Within transition-state theory on ωB97M-V//r2SCAN+rVV10 with a CCSD(T) cluster correction, the reaction SiHCl(g) + H* → SiH2Cl* (insertion in a surface bond) at a surface Ge atom next to Ge on H-passivated Si(001)-(2×1) (2.36 nm² cell) (remark: not checked against measurements; a lower path may exist) is found to have a log10 of the rate constant of crossing the barrier in s⁻¹ (from the adsorbed state, 800 °C) of 12.2 and a log10 of the rate constant of crossing the barrier in s⁻¹ (from the adsorbed state, 1000 °C) of 12.4. Within PBEsol ΔSCF on r2SCAN+rVV10 geometries, a C atom (in CH3In; bonded to 3 H and In) of reacted InMe3 (split into CH3In (on Ru) and 2 × CH3 (on Ru)) on bare Ru(0001) surface (coverage 0.99 per nm²) (remark: not checked against measurements; other products may be lower; the hole is probably overscreened in this small cell; a charge-transfer final state, so the main line may lie higher) is found to have a core-level C 1s binding-energy shift (relative to C bonded to 3 H and In in gaseous InMe3, after adding the adsorbate-free surface's work function) of -0.48 eV. Within DFT-r2SCAN, an O atom (bonded to 1 In, 1 Ga and 2 Zn; 3.00 Å from the defect) at an O vacancy (charge 0; the missing O was bonded to 1 Ga and 2 Zn; nearest metals Ga at 1.6 Å, Zn at 1.6 Å, Zn at 2.8 Å, Zn at 3.0 Å and Zn at 3.3 Å) in amorphous In-Ga-Zn-O (In:Ga:Zn = 2:1:1) (remark: such values missed their lab check; a learned potential made the glass) is found to have a quadrupole coupling C_Q of ¹⁷O of 1.93 MHz and a field-gradient asymmetry η of 0.63. a supported Pt6 cluster on the bare (10-10) facet of ZnO in the wurtzite (B4) structure (lowest form found, unreacted with the surface) was studied in DFT-PBEsol (remark: the same calculation in r2SCAN+rVV10 missed its lab check; rests on an intact structure that is metastable against reacting with the surface), where its binding energy per atom against isolated adatoms (positive if bound) equals 1.65 eV, its energy to detach one atom as an isolated adatom equals 2.21 eV, its energy per atom relative to the bulk metal equals 1.61 eV, its energy to split into adsorbed clusters of 4 and 2 atoms equals 3.26 eV and its energy to split into adsorbed clusters of 3 and 3 atoms equals 2.60 eV. Within rev-vdW-DF2//r2SCAN+rVV10, SiMe3Cl adsorbed on Si(100)-(2×1), with one NH2 and one H on each dimer, and every NH2 on the same side of the row (coverage 0.85 per nm², intact) (remark: not checked against measurements) is found to have an adsorption energy (negative if bound) of -0.42 eV. the gas-phase reaction ScMe3 + NH3 → ScMe2(NH2) + CH4 was studied in CCSD(T)//PBE0-D3(BJ) (remark: not checked against measurements), where its reaction enthalpy at 298 K equals -131.2 kJ/mol. Within DFT-r2SCAN, Si-site Sb at the (113) twin boundary in the C54 phase of TiSi₂ (substituting on the most compressed Si site, one solute atom per 0.72 nm², with a the shortest axis and c the longest) (remark: not checked against measurements) is found to have a segregation energy from a substitutional site in bulk TiSi2 (negative if bound) of 0.53 eV. the Cu(110) surface carrying 22.3 adsorbed fluorine atoms per nm², with no termination before adsorption (0.72 nm² cell) was studied in r2SCAN+rVV10 (remark: a rebuilt layer, which a real surface needn't reach), where its mean Bader charge before the modification (lifted surface Cu bonded to 4 F of the added atoms) equals 0.00 e and its mean Bader charge after the modification (lifted surface Cu bonded to 4 F of the added atoms) equals 1.39 e.